Calculated properties

The (11-20) facet of PuSrO4 (R-3m) (film thickness 3.9 Å) was studied in LDA+U, where its ionization potential (IP) equals 4.9 eV.
A nanosheet of Mn2MgO8 (P-3m1) (N = 2 layers) was studied in LDA+U, where its ionization potential (IP) equals 8.5 eV.
The (110) facet of Cs2Sb (Pnma) (film thickness 8.8 Å) was studied in N12, where its ionization potential (IP) equals 1.1 eV.
The (110) facet of Sb2OS2 (Cmc21) (film thickness 14.8 Å) was studied in PBEsol, where its ionization potential (IP) equals 5.7 eV.
Within PBEsol, the (100) surface of In4AlAs5 (I-4) (19.0 Å film) is found to have an ionization potential (IP) of 4.8 eV.
The (001) facet of Sr2SiO4 (Fddd) (film thickness 9.7 Å) was studied in PBEsol+D3(BJ), where its ionization potential (IP) equals 5.5 eV.
Within optB88-vdW, the (11-20) facet of LiRbTeCl6 (P312) (film thickness 9.9 Å) is found to have an ionization potential (IP) of 6.5 eV.
Within r2SCAN, the (110) facet of SnGe2Se2Te (Cmc21) (film thickness 5.7 Å) is found to have an ionization potential (IP) of 4.6 eV.
The (100) facet of Al2CaTe4 (I422) (film thickness 4.0 Å) was studied in mTASK, where its ionization potential (IP) equals 5.8 eV.
Within r2SCAN, the (010) facet of AlGa2AsTe3 (Cm) (film thickness 4.1 Å) is found to have an ionization potential (IP) of 5.8 eV.
Within r²SCAN+D3(BJ), a nanosheet of Pt2HfS2Se4 (C2/m) (N = 2 layers) is found to have an ionization potential (IP) of 5.8 eV.
Within r²SCAN+rVV10, the (11-20) facet of CoSrAsO6 (P312) (film thickness 7.3 Å) is found to have an ionization potential (IP) of 7.1 eV.
Within HISS, the (010) facet of Mn2CrSrF8 (Cmmm) (film thickness 11.1 Å) (remark: not the ground state) is found to have an ionization potential (IP) of 6.4 eV.
The (100) facet of B5P2AsSb2 (C2) (film thickness 11.5 Å) was studied in HSE06, where its ionization potential (IP) equals 5.1 eV.
The (010) facet of Zn3Hg2S4Se (Cm) (film thickness 5.9 Å) was studied in BEEF-vdW, where its ionization potential (IP) equals 6.1 eV.
The (010) facet of BiHfSr2O6 (P21/c) (film thickness 11.9 Å) was studied in r2SCAN, where its ionization potential (IP) equals 5.4 eV.
The (110) facet of TiCs2F6 (Fm-3m) (film thickness 9.5 Å) was studied in r2SCAN, where its ionization potential (IP) equals 8.7 eV.
Within BLYP, the (010) facet of CoLaN3 (C2/m) (film thickness 4.0 Å) is found to have an ionization potential (IP) of 2.9 eV.
A neutral vacancy on the Mn sublattice (VMn) in a sheet of Mn2CdBr6 (periodic cell with 36 atoms) was studied in HSEsol, where its ionization potential (IP) equals 6.7 eV.
The (100) facet of AuKTe2 (P4/mbm) (film thickness 4.0 Å) was studied in LDA, where its ionization potential (IP) equals 5.1 eV.
The (100) facet of Zn2HgSSe2 (I-4m2) (film thickness 4.0 Å) was studied in PBEsol, where its ionization potential (IP) equals 5.3 eV.
The (0001) surface of YLuO3 (R-3) (9.9 Å film) was studied in PBEsol, where its ionization potential (IP) equals 3.5 eV.
Within SCAN+rVV10, the (010) facet of HgCdMgTe3 (Cm) (film thickness 4.6 Å) is found to have an ionization potential (IP) of 5.6 eV.
A nanosheet of InClBr2 (P1) (N = 2 layers) was studied in rVV10, where its ionization potential (IP) equals 7.4 eV.
The (010) surface of TbHO2 (P21/m) (3.6 Å film) was studied in PBEsol, where its ionization potential (IP) equals 2.4 eV.
Within sX-LDA, the (11-20) facet of RhKRb2Cl6 (P-3m1) (film thickness 10.5 Å) is found to have an ionization potential (IP) of 7.2 eV.
Within SOGGA, the (11-20) facet of CuGePS (R3m) (film thickness 9.3 Å) is found to have an ionization potential (IP) of 4.9 eV.
Within HSE06, the (100) facet of MoCs2OF5 (I4mm) (film thickness 9.7 Å) is found to have an ionization potential (IP) of 5.9 eV.
Within PBEsol, a nanosheet of PtHf2S3Se3 is found to have an ionization potential (IP) of 5.6 eV.
The (001) surface of Cs2MoO2S2 (C2/c) (4.4 Å film) was studied in r2SCAN, where its ionization potential (IP) equals 5.6 eV.
The (11-20) facet of LaRbS2 (R-3m) (film thickness 4.3 Å) was studied in r2SCAN, where its ionization potential (IP) equals 4.9 eV.
The (010) facet of Cd2MgS3 (Cmc21) (film thickness 7.1 Å) was studied in HSE12s, where its ionization potential (IP) equals 6.9 eV.